First-principles data

| compound | case | method | result |
|---|---|---|---|
| gaseous [(CuH)2]⁺ | doublet, rearranged, cation of: copper monohydride dimer | ωB97X-D3(BJ) | distance between the Cu atoms 2.355 angstrom; shortest copper–hydrogen distance 1.666 angstrom |
| gaseous [(CuBr)2]⁺ | doublet, cation of: copper monobromide dimer | ωB97X-D3(BJ) | distance between the Cu atoms 2.723 angstrom; shortest copper–bromine distance 2.315 angstrom |